First-principles data

At the MACE-MPA-0 (machine-learned potential) level, Zr₃NbIn₂C₂ (zirconium niobium indium carbide) [P3m1, #156] shows a mean atomic volume of 17.8 A^3/atom.
At the GGA-PBEsol level, magnesium pyrovanadate [P1̄, #2] (+1.5% (001) biaxial strain) shows a calculated minimum direct band gap of 2.778 eV.